Calculated properties

Within DFT (PBEsol), ordered Hf0.5Ti0.5N (#123) is found to have a mass per unit volume of 10.09 g/cm^3, a mean distance to the closest neighbouring atom of 2.184 Å, a lattice parameter along the a axis of 3.096 Å, a c-axis lattice parameter of 4.368 Å and an average of the 6 shortest interatomic distances from the Ti site of 2.188 Å.